Computed values

Calculations on the second transition state in the aqueous cleavage of the Ge-Si bond of Ge(SiH3)(OH)2-SiH3 (a cluster model of SiGe) by HF with acetic acid (3 further explicit waters, etchant at 1 mol/L, its parts already together, associative path; at this point: Ge-Si breaks and H transfer) with B3LYP-D4/C-PCM yield a germanium–silicon separation along the bond to the leaving group of 3.449 Å and an imaginary frequency magnitude of 82 cm⁻¹.
Calculations on N-doped Pca2₁ HfO2 with N substituting on 6.25% of the anion sublattice and compensating O vacancies on 3.12% of O sites (stress-free, Hf32O58N4 cell, uniform polarization reversal with oxygen crossing the cation planes, through Pbcm) with r2SCAN+rVV10 (remark: this method missed its lab check; real films switch at far lower fields) yield an intrinsic coercive field from the maximum slope of the switching path, forward of 23.1 MV/cm and an intrinsic Ec from the steepest slope of the path (backward) of 19.8 MV/cm.
With B2GP-PLYP-D3(BJ)//ωB97X-D3(BJ), we obtain for the gas-phase dissociative ionization e⁻ + CF3OCHF2 → CF3O + CHF2⁺ + 2 e⁻ (parent molecule: difluoromethyl trifluoromethyl ether) (remark: this method's mean absolute error is over its lab check's limit) a thermochemical threshold at 0 K of 13.12 eV.
With transition-state theory on ωB97M-V//r2SCAN+rVV10, we obtain for the reaction O-H* + HfCp(NMe2)3 → O-Hf(C5H5)(NMe2)2* + HNMe2 (HfCp(NMe2)3 = (cyclopentadienyl)tris(dimethylamido)hafnium) at a full inhibitor layer of trichloro(propyl)silane (bound by Si(nPr)Cl3 + H* → SiC3H7Cl2* + HCl; 2.5 per nm²) on amorphous HfO2 with 6.7 OH per nm² (1.19 nm² cell, gas at 10 Pa) (remark: not checked against measurements; a higher saddle may lie on the way; a spectator ligand has slipped on or left its metal; an unconfirmed saddle; one patch of a glass that a learned potential made; with estimated vibrations) an Arrhenius activation energy at 250 °C, relative to the adsorbed state of 2.68 eV, a log10 of the rate constant from the adsorbed state in s⁻¹ at 250 °C of -17.7, a log10 of the reverse rate constant in s⁻¹ at 250 °C of 7.3 and a log10 of the reactive sticking probability at 250 °C of -28.9.
Calculations on aluminum atoms randomly occupying molybdenum lattice sites in Mo (Im-3m, #229) (6.0 per 100 lattice sites) with LDA on PBEsol geometries yield a Fermi-level DOS per atom of 0.55 states/(eV atom).
With LAK ΔSCF on r2SCAN geometries, we obtain for an O atom (neighbours Ga at 1.89 Å (which has 4 O), Ga at 1.92 Å (4 O), In at 2.20 Å (5 O), Zn at 2.20 Å (5 O); 2.54 Å from the defect) at an O vacancy (charge +2; the missing O was bonded to 3 In and 1 Ga; nearest metals Ga at 2.2 Å, In at 2.2 Å, In at 2.3 Å, In at 2.6 Å and Ga at 3.4 Å) in a-InGaZnO4 (remark: not checked against measurements; a learned potential made the glass; without the cell's charged background, about 0.2 eV higher per unit of positive charge) a ΔEB(O 1s) with respect to the pristine-film O average of 1.27 eV.
With r2SCAN molecular dynamics, we obtain for the recoil ejection of SiF from the surface of F-substituted Cl:Si(100)-(2×1) (3.4 F/nm² replacing Cl, originally one Cl per dimer atom) (kick along the outward normal to the group SiF as a whole, which has 3 Si-Si bonds to the surface and whose Si lies 1.93 Å below the highest atom, 1.18 nm² cell at 0 K, one trajectory after a recoil of 8.091 eV) a SiF kinetic energy perpendicular to the surface at 9.19 fs of 7.09 eV, a SiF kinetic energy perpendicular to the surface at 19.33 fs of 4.93 eV, a SiF kinetic energy perpendicular to the surface at 31.72 fs of 2.92 eV, a SiF kinetic energy perpendicular to the surface at 47.55 fs of 2.16 eV, a SiF kinetic energy perpendicular to the surface at 66.97 fs of 1.64 eV and a SiF kinetic energy perpendicular to the surface at 85.9 fs of 1.18 eV.
With DD-PBE0 on HSE06 geometries, we obtain for Sb on Hf's site in HfZrO4 (Pc) (polar orthorhombic phase, Hf and Zr in alternate (001) planes, charge -2, spin 1/2, about C1 symmetry, nucleus: Zr with 7 O at 2.08 to 2.29 Å, 3.33 Å from the atom with the most spin) (remark: not checked against measurements; this charge is never the stable one; a lower, rearranged state exists) a quadrupole interaction constant eQV_zz/h for zirconium-91 of 23.6 MHz.
Calculations on an N atom (bonded to H and 2 C, and to Ir of the surface) of intact adsorbed pyrrole on pristine Ir(111) (coverage 0.98 per nm²) with r2SCAN+rVV10 yield a bond distance R(N–H) of 1.02 Å, a bond distance R(N–C) of 1.47 Å, a distance from adsorbate N to the bonded surface Ir atom of 2.14 Å and a height along the surface normal, measured from the adsorbate-free slab's topmost heavy atom of 2.1 Å.
With transition-state theory on optB88-vdW//r2SCAN+rVV10, we obtain for MoO2Cl2 adsorbed on a full inhibitor layer of ethanol (bound by EtOH → C2H5O* + ½ H2; 6.7 per nm²) on bare TiN(100) slab (1.78 nm² cell) (remark: not checked against measurements; its electronic state is in doubt; the adsorbed precursor is ionized, so this holds only at about one per cell; with estimated vibrations) an activation energy for molecular desorption from the Arrhenius equation at 400 °C of 0.59 eV, a base-10 logarithm of the rate constant for desorption of the intact molecule in s⁻¹ at 250 °C of 10.7, a base-10 logarithm of the rate constant for desorption of the intact molecule in s⁻¹ at 400 °C of 12.0 and a base-10 logarithm of the rate constant for desorption of the intact molecule in s⁻¹ at 550 °C of 12.8.
Calculations on the gas-phase dissociative ionization e⁻ + Mo(NtBu)2Br → Mo(NtBu)Br⁺ + NtBu + 2 e⁻ with PBE0-D3(BJ)//ωB97X-D3(BJ) (remark: not checked against measurements) yield a thermochemical threshold at 0 K of 11.52 eV.
Calculations on a Ge atom (bonded to 4 O) of gaseous tetraethoxygermane (Ge(OEt)4) (isolated molecule) with r2SCAN on r2SCAN+rVV10 geometries yield an atoms-in-molecules (AIM) charge on Ge in the ground state of 2.42 e and a Bader charge on Ge in the core-hole state, including the charge of the hole of 2.68 e.
Calculations on O vacancy with added F near the amorphous HfO2/amorphous In2O3 interface (5.4 Å into the amorphous HfO2 from interface 1) with r2SCAN (remark: one site in one model; shallow levels aren't counted) yield a thermodynamically stable charge state for all Fermi levels in the gap of amorphous In2O3 of 1 e.
With PBEsol + Boltzmann transport with a constant mean free path, we obtain for Ni4Au2Si7 (C2/m, #12) (r2SCAN structure, axes b < c < a) (remark: not checked against measurements) a transverse Lorentz-force magnetoresistance Δρ/ρ (mean over three axes, B × MFP = 100 T nm) of 1.7 %, a transverse Lorentz-force magnetoresistance Δρ/ρ (mean over three axes, B × MFP = 1000 T nm) of 42 %, a longitudinal orbital MR (three-axis average, field × mean free path = 100 T nm) of 0.96 % and a longitudinal orbital MR (three-axis average, field × mean free path = 1000 T nm) of 20 %.
With r2SCAN, we obtain for a free-standing [111] nanowire (d = 1.06 nm) of Rh (Fm-3m, #225) (42 atoms per repeat) (remark: this method missed its lab check on elements' work functions; magnetic here, unlike the bulk, perhaps spuriously) a workfunction ϕ of 4.50 eV.
With rev-vdW-DF2//r2SCAN+rVV10, we obtain for the reaction NH3(g) + CH3* → NH2* + CH4(g) (exchange with a surface group; the molecule's H atom bonds to the surface group's C atom, and the rest of the molecule stays on the surface) at a surface Sc atom next to Ga on otherwise H-terminated GaN(0001) (H on three top atoms in four, a neighbouring Ga bears H, 1.05 nm² cell) (remark: not checked against measurements) a transition-state energy relative to the adsorbed state of 0.35 eV, an energy of the transition state above the separated reactants of -1.47 eV and a ΔE‡_rev (adsorbed products) of 0.95 eV.
With r2SCAN, we obtain for an In atom (bonded to 6 O at 2.12 to 2.61 Å) in amorphous In-Ga-Zn oxide (In:Ga:Zn = 4:1:1) (defect-free, quenched sample 3) (remark: such values missed their lab check, which had only other elements; a learned potential made the glass; the sign means little, as η is near 1) a ¹¹⁵In quadrupolar coupling constant C_Q of -154 MHz and a η (EFG) of 0.97.
Calculations on Cu substituting for one Si atom in the outermost atomic layer of Si-terminated NiSi2(111) with r2SCAN+rVV10 on rescaled rev-vdW-DF2 geometries (remark: the same calculation in rev-vdW-DF2 missed its lab check on pure metals) yield a substitution energy E_sub (Cu on the Si site, elemental solid reference states) of 0.59 eV and a segregation energy relative to the equivalent site 4.6 Å below the surface (negative if this site is favored) of 0.87 eV.
With r2SCAN+rVV10, we obtain for Si(OEt)4 adsorbed on Ru(0001), with a full layer of H in fcc hollows (coverage 0.99 per nm², intact) (remark: not checked against measurements) an E_ads (negative for stable adsorption) of -0.99 eV.
With detailed balance with unit sticking on optB88-vdW//rev-vdW-DF2, we obtain for CH3CHNCH3 adsorbed on Si-terminated MnP-type RhSi(011) (axes b < a < c) (remark: the same calculation in rev-vdW-DF2 missed its lab check on binding energies) a log10 of the thermal desorption rate constant k_des in s⁻¹ at 200 °C of 0.7, a log10 of the thermal desorption rate constant k_des in s⁻¹ at 300 °C of 3.5 and a log10 of the thermal desorption rate constant k_des in s⁻¹ at 400 °C of 5.5.
With a collision-limit estimate on r2SCAN-D4//PBE0-D3(BJ), we obtain for the gas-phase reaction BiMe2(nPr) → BiMe2 + nPr (remark: not checked against measurements) an upper limit of log10 k∞ (k∞ in s⁻¹) at 200 °C of -0.6, an upper limit of log10 k∞ (k∞ in s⁻¹) at 300 °C of 2.9 and an upper limit of log10 k∞ (k∞ in s⁻¹) at 400 °C of 5.4.
Calculations on the layered hexagonal polymorph of AlN (kept unbuckled) with calcium on 18.8% of the metal sites and 6.25% of the nitrogen sites vacant for charge balance (stress-free, one quasi-random Al39Ca9N45 cell) with r2SCAN+rVV10 yield an average Bader charge of Al of 2.50 e, an average Bader charge of Ca of 1.39 e and an average Bader charge of N of -2.44 e.
Calculations on the reaction [C6H6N]* + Hf(OtBu)4 → OtBu* + [C6H6N]Hf(OtBu)3 (Hf(OtBu)4 = tetrakis(tert-butoxo)hafnium) at a full inhibitor layer of aniline (bound by aniline → C6H6N* + ½ H2; 5.4 per nm²), less one molecule per cell, on bare Cu(111) surface (1.48 nm² cell, gas at 10 Pa) with transition-state theory on rev-vdW-DF2//r2SCAN+rVV10 (remark: not checked against measurements; a higher saddle may lie on the way; a surface atom is drawn up, over an unknown barrier; an inhibitor lifts off the surface, over an unknown barrier; an unconfirmed saddle; with estimated vibrations) yield a log10 of the rate constant from the adsorbed state in s⁻¹ at 250 °C of -12.7.
With LDA, we obtain for monoclinic ZrO2, space group P21/c, doped with strontium (3.12% of cation sites) and containing 1.56% compensating oxygen vacancies (clamped to the polar phase's (001) plane at -1% biaxial strain, in its own lowest orientation, one quasi-random Zr31SrO63 cell) (remark: not checked against measurements) a shortest axis of the pseudocubic unit cell of 4.971 Å, an intermediate edge length of the pseudocubic cell of 5.170 Å and a length of the longest pseudocubic cell edge of 5.288 Å.